Within optB88-vdW//rev-vdW-DF2, CO2(ads) → CO(ads) + O(ads) on Ru(0001) with a preadsorbed CO density of 5.9 nm⁻² (supercell area of 1.02 nm²) (remark: not checked against measurements) is found to have an energy change of the surface reaction, each species adsorbed on its own of -1.31 eV.

CH3CH2OH(a) + N(CH3)2(a) → HN(CH3)2(a) + CH3CH2O(a) on a Mo(110) surface was studied in optB88-vdW//rev-vdW-DF2 (remark: not checked against measurements), where its energy change of the surface reaction, each species adsorbed on its own equals -0.91 eV.